Calculated properties

compound  space group  system  method  remark  result
amorphous GaZnO_x (Ga/Zn = 1/1)  -  Ga atom (bonded to 5 O; to 4 O without the defect; 3.71 Å from the defect) at interstitial H (charge -1; as a hydroxyl; nearest metals Zn at 2.4 Å, Ga at 2.5 Å, Ga at 2.6 Å, Zn at 2.7 Å and Ga at 3.0 Å)  LAK on r2SCAN geometries  such values missed their lab check; a learned potential made the glass; metals trap two of the electrons; includes a lasting rearrangement of the glass  ⁷¹Ga quadrupole coupling constant (C_Q) 12.8 MHz
amorphous In2O3 (a-In2O3)  -  O atom (bonded to 4 In; 3.04 Å from the defect) at an O vacancy (charge +2; the missing O was bonded to 3 In; nearest metals In at 2.3 Å, In at 2.3 Å, In at 2.6 Å, In at 3.0 Å and In at 3.5 Å)  DFT-r2SCAN  not checked against measurements; a learned potential made the glass; includes a lasting rearrangement of the glass; without the cell's charged background, about 0.2 eV higher per unit of positive charge; with the core hole its sign may differ  O 1s binding energy shift in the initial-state approximation, relative to the O mean in the pristine film -0.19 eV; initial-state chemical shift of the O 1s XPS binding energy from the same atom's defect-free value -0.03 eV
OsSi  #221  free-standing (110) nanofilm (thickness 1.46 nm), conduction along [1-10] at 300 K, 7 atomic planes thick  PBEsol on rescaled r2SCAN geometries  not checked against measurements  ballistic conductance per unit width 7.76 G₀/nm; ballistic Landauer conductance per cross-sectional area G/A 0.413 ×10¹⁵ S/m²; ballistic conductance per unit area relative to bulk 0.879; (σ/τ)/(σ/τ)_bulk at equal constant τ 0.441
rutile SnO2  P42/mnm  Re on Sn's site, charge +2, spin 1/2, about D2h symmetry, nucleus: O with 1 Re at 1.94 Å and 2 Sn at 2.14 to 2.17 Å, 1.94 Å from the atom with the most spin, mean of 4 alike  PBEsol on HSE06 geometries  -  a_iso(¹⁷O) -4.02 MHz; anisotropic part b of the ¹⁷O hyperfine interaction (A∥ = a_iso + 2b) -4.95 MHz; electric quadrupole interaction constant eQV_zz/h of O-17 3.29 MHz; spin-up minus spin-down electron count in the atom's Voronoi cell 0.040 electrons
CH3NH2 surface species on a Mo5Si3(110) slab with silicon termination  -  -  r2SCAN+rVV10//rev-vdW-DF2  the same calculation in rev-vdW-DF2 missed its lab check on binding energies  Gibbs adsorption energy within the harmonic approximation at 200 °C and 10 Pa 0.09 eV; Gibbs adsorption energy within the harmonic approximation at 300 °C and 10 Pa 0.34 eV; Gibbs adsorption energy within the harmonic approximation at 400 °C and 10 Pa 0.59 eV
Al(CH3)3 on CH3-precovered Rh(211) (7.5 CH3/nm²)  -  1.07 nm² surface supercell  RPBE//rev-vdW-DF2  a rough estimate, and no saddle  energy for the molecule to squeeze through the adlayer, with the gas-phase molecule as zero 2.14 eV
W  Im-3m  Re on W's site at the 1/2⟨111⟩ 71° mixed dislocation, Burgers vector 1/2⟨111⟩, line along ⟨111⟩, glide plane (110), one defect per 8.2 Å of line  RPBE on PBEsol geometries  the same calculation in r2SCAN missed its lab check  binding energy to the dislocation (positive = attractive) 0.48 eV
bare monoclinic WO3(001)  -  reaction TiCl4 → TiCl3* + Cl* (dissociative adsorption), 1.08 nm² cell  rev-vdW-DF2//r2SCAN+rVV10  r2SCAN+rVV10 missed its lab check on barriers  activation barrier from the adsorbed state 0.41 eV; E_TS relative to separated reactants -0.42 eV; activation energy for the back reaction 0.11 eV; energetic span of the reaction path (largest rise from any state to a later one) 0.41 eV
monoclinic HfO2  #14  (N_O + Sr_Hf) complex, charge +2, spin 1/2, on the O site with 3 Hf at a mean 2.08 Å, about C1 symmetry, nucleus: O with 1 N at 1.38 Å and 3 Hf at 2.24 to 2.37 Å, 1.38 Å from the atom with the most spin  DFT-HSE06  -  l = 1 component of the spin population in the atom's PAW sphere 0.076 electrons
WC  P-6m2  free-standing 3.03 nm thick (10-10) film, 24 atomic layers, unlike faces with the top one C-terminated, 300 K, current along [0001], by projection on atomic spheres  DFT-r2SCAN  magnetic here, unlike the bulk, perhaps spuriously; functionals differ widely on its moments; another spin state competes  fraction of the ballistic conductance carried by layer 13 from the top (C) 0.7 %; fraction of the ballistic conductance carried by layer 14 from the top (W) 4.3 %; fraction of the ballistic conductance carried by layer 15 from the top (C) 0.7 %; fraction of the ballistic conductance carried by layer 16 from the top (W) 3.9 %; fraction of the ballistic conductance carried by layer 17 from the top (C) 0.6 %; fraction of the ballistic conductance carried by layer 18 from the top (W) 3.3 %
Pt(111) (clean surface)  -  N atom (in C5H16NSi2; bonded to H and 2 Si, and to Pt of the surface) of reacted SiMe3(NHSiMe3) (split into C5H16NSi2 (on Pt) and CH3 (on Pt)), at a coverage of 0.94/nm²  PBEsol ΔSCF on r2SCAN+rVV10 geometries  its lab check passed, but had no case like this; other products may be lower  N 1s core-level binding energy relative to E_F (calibrated against one experimental peak) 397.96 eV
wurtzite AlN  #186  (N_i + N_i) complex, charge +1, spin 1/2, about C1 symmetry, nucleus: Al with 5 N at 1.78 to 2.28 Å, 2.28 Å from the atom with the most spin  DFT-HSE06  the isotropic part lacks core polarization  ²⁷Al principal hyperfine constant A_ii (smallest in magnitude) 17.8 MHz; principal ²⁷Al hyperfine coupling of second-largest magnitude 18.5 MHz; principal ²⁷Al hyperfine coupling of largest magnitude 24.0 MHz
ordered Hf0.5Zr0.5O2  #7  (F_O + Si_Hf) complex, polar orthorhombic phase, Hf and Zr in alternate (001) planes, charge 0, spin 1/2, on the O site with 2 Hf and 1 Zr at a mean 2.11 Å, about C1 symmetry, nucleus: Si with 3 O at 1.68 to 1.72 Å, part of the defect and with the most spin  PBEsol on HSE06 geometries  this charge is never the stable one; the isotropic part lacks core polarization  Si-29 contact hyperfine constant -1543 MHz; ²⁹Si anisotropic HFCC A_aniso (A∥ = A_iso + 2A_aniso) -51.0 MHz
activated complex through which SiH2(CH3)2 and BH3 exchange ligands in the gas phase to form SiH3CH3 and BH2CH3  -  singlet PES  ωB97X-D3(BJ)  -  imaginary-mode wavenumber (magnitude) 229 cm-1; internuclear distance R(Si–B) of the additional bond between the two reactant fragments 2.32 Å; order of the additional silicon-boron bond between the two reacting species from Mayer analysis 0.29; Hirshfeld fragment charge (first reactant) 0.21 e
reaction of S(O)2(OH)(OOH) with Ge(OH)2(GeH3)2 in water to give H2SO4 and Ge(OH)2(GeH3)(OGeH3)  -  in pure water, 1 M undissociated molecules, continuum solvation only  r2SCAN-D4/SMD//B3LYP-D4  checked against only a few measurements  Gibbs free energy of reaction at 25 °C -387.8 kJ mol⁻¹
InAlP2  P-4m2  Cr on Al's site, with the pure elements as reservoirs  DFT-HSE06  a hybrid suits this metal reservoir poorly; not checked against measurements  midgap formation energy 1.45 eV; lowest-formation-energy charge state at midgap -1 e; defect formation energy of the +1 charge state for E_F at the valence band edge 1.55 eV; defect formation energy of the 0 charge state for E_F at the valence band edge 1.70 eV; defect formation energy of the -1 charge state for E_F at the valence band edge 2.58 eV; defect formation energy of the -2 charge state for E_F at the valence band edge 4.83 eV
amorphous InZnO_x (In/Zn = 2/1)  -  In atom (neighbours O at 2.00, 2.13, 2.15, 2.17 and 2.17 Å; nearest metal Zn at 2.98 Å; 4.38 Å from the defect) at an O vacancy holding one H (charge 0; as H on metal; the missing O was bonded to 3 In; nearest metals In at 2.1 Å, In at 2.2 Å, In at 2.8 Å, In at 2.9 Å and In at 3.5 Å)  LAK on r2SCAN geometries  not checked against measurements; a learned potential made the glass; the structure isn't a minimum in HSE06; the isotropic part lacks core polarization; this form is never the stable one in HSE06  isotropic hyperfine constant A_iso of ¹¹⁵In -39.0 MHz; principal value of A(¹¹⁵In) with the smallest magnitude -37.6 MHz; principal hyperfine parameter A_ii of ¹¹⁵In (second largest in magnitude) -38.8 MHz; principal value of A(¹¹⁵In) with the largest magnitude -40.5 MHz
bare MgO(100)  -  one impact of a neutral 15 eV Ar atom, incident along the normal, on a line that passes 1.09 Å from O at the top and 1.11 Å from Mg at the top, slab at 0 K, depths below the host's highest atom, negative above it  r2SCAN molecular dynamics  one trajectory, not a mean  depth of the projectile at t = 1.3 fs -3.89 Å; depth of the projectile at t = 8.9 fs -3.24 Å; depth of the projectile at t = 16.6 fs -2.59 Å; depth of the projectile at t = 24.3 fs -1.94 Å; depth of the projectile at t = 33.2 fs -1.31 Å; depth of the projectile at t = 35.5 fs -1.19 Å
OsAl  #221  Li_Al, element-rich limits at μ_i = μ_i(pure element) or where a vacancy formation energy reaches zero, other compounds neglected  DFT-r2SCAN  not checked against measurements  solution energy of Li under Os-rich conditions, relative to bulk Li 1.56 eV; solution energy of Li under Al-rich conditions, relative to bulk Li 2.45 eV
bare hexagonal La2O3(0001)  -  ordered monolayer of the amine C12H27N (R-NH2 → RNH2*, R = dodecyl), 3.74 molecules per nm², 2 per cell  BEEF-vdW on rev-vdW-DF2 geometries  this kind of calculation missed its lab check; such changes were mostly too negative  vacuum level shift ΔE_vac on coating, excluding band bending -1.13 eV
sinoite (Si2N2O)  -  Sc_Si, charge 0, spin 1/2, about C1 symmetry, nucleus: Si with 1 O at 1.61 Å and 3 N at 1.71 to 1.75 Å, 1.75 Å from the atom with the most spin  PBEsol on HSE06 geometries  the isotropic part lacks core polarization  Si-29 contact hyperfine constant 19.6 MHz; ²⁹Si anisotropic HFCC A_aniso (A∥ = A_iso + 2A_aniso) 0.15 MHz
bare InP(110)  -  band of the antisymmetric deformation of CH3 bonded to Si (mixed with the antisymmetric deformation of CH3 bonded to N; 7 modes per cell) at the reacting site after the step SiMe3(NMe2) → SiMe3* + NMe2*, 1.5 nm² cell  r2SCAN+rVV10  the product may have lower forms  mean harmonic wavenumber weighted by IR intensity 1434 cm-1; ν̃_harm with H replaced by ²H 1034 cm-1
reaction [Sn(H2PO4)(H2O)4]⁺ + H2PO4⁻ ⇌ [Sn(H2PO4)2(H2O)] + 3 H2O in aqueous solution  -  ligand, in any protonation state: phosphate  r2SCAN-D4/SMD//B3LYP-D4 with 12 explicit outer waters  the same calculation in ωB97M-V/SMD missed its lab check; the method's mean absolute error on like measurements is 2.9 log units  log₁₀ K_bind (25 °C) 0.4
Co adsorbed on free-standing monolayer 1T-HfS2  -  -  DFT-HSE06  the spin is unsure; a carrier spreads over the cell; such sites, shapes and spins missed their lab check  total magnetic moment (spin only) in charge state 0 3 μ_B
antipolar orthorhombic Pbca HfO2 with a europium cation fraction of 18.8% and a compensating oxygen-vacancy concentration of 4.69% of O sites  -  zero pressure, one Hf26Eu6O61 SQS  r2SCAN+rVV10  a more distorted form of the stress-free antipolar phase is lower  effective CN of Eu 6.9; average bond length l_av of Eu 2.347 Å; effective CN of Hf 6.5; average bond length l_av of Hf 2.125 Å; effective CN of O 3.3; average bond length l_av of O 2.147 Å
Ni_i in a-SiBCN:H (8% H)  -  charge state 0, averaged over the lowest-energy site in each cell  HSE06 on r2SCAN geometries  not checked against measurements; the glass is a bond-switching model; the guest binds to a flaw of the glass in some cells; the glass settled further in some cells  E_sol vs. isolated Ni atom -3.35 eV
Mo(110) (clean surface)  -  surface Mo atom (bonded to 10 Mo, and to Ti and I of the adsorbate; level with the adsorbate-free surface's top heavy atom; one of 4 alike) beside reacted TiI4 (split into I3Ti (on Mo) and I (on Mo)), at a coverage of 0.89/nm²  r2SCAN on r2SCAN+rVV10 geometries  other products may be lower  Bader effective charge of molybdenum in the ground state -0.01 e; q_Bader(Mo) with the core hole (hole charge included) -0.46 e; CLS_max − CLS_min for Mo 3d5/2 over like atoms (initial state) 0.26 eV
fluorinated α-Al2O3(0001), with 10.2 F per nm²  -  ligand transfer F* + SiCl(CH3)3 → Cl* + SiF(CH3)3, which hands Cl to a top Al atom (originally bonded to 2 O and 2 F), 1.37 nm² cell  RPBE//r2SCAN+rVV10  not checked against measurements; the starting site has a lower form  lowest bound-state energy found, referenced to the separated reactants -0.25 eV; ΔE_r from the lowest-energy bound state found to the separated products 0.15 eV
Co substituting for Al at the Σ5 (210)[001] symmetric tilt grain boundary in RuAl with the CsCl structure  -  substitutional at the most compressed Al site, one solute per 1.19 nm²  DFT-r2SCAN  not checked against measurements  segregation energy relative to a substitutional site in bulk RuAl (negative = favorable segregation) 0.28 eV
α-cristobalite SiO2(101) surface with 4.9 single silanol groups per nm²  -  band of the bend of OH bonded to Si (mixed with the motion of the slab's own bonds; one mode per cell) at the reacting site before the step O-HfCl3* + H → O-HfCl2* + HCl (earlier: HfCl4 binds at O-H and loses Cl as HCl), 1.6 nm² supercell  DFT-PBEsol  not checked against measurements; less sure, as it couples to atoms that were held  out-of-plane IR intensity per cell 41 km/mol
3R-MoS2  R3m  Ce on Mo's site  r2SCAN+rVV10 with HSE06 band edges  not converged with the cell's size; less sure for a partly filled d or f shell; a lower state may be missing; not checked against measurements  transition level ε(0/-) measured from the VBM 0.10 eV; transition level ε(0/-) measured down from the CBM 1.32 eV
second intermediate in the aqueous cleavage of the Si-O bond of Si(NH2)3-OSiH3 (a cluster model of silicon oxynitride) by HO2⁻ (keeping its O-O bond)  -  3 further explicit waters, etchant at 1 mol/L, associative path; at this point: adduct  B3LYP-D4/C-PCM  -  interatomic distance r(Si-O) for the bond to the departing group 1.752 Å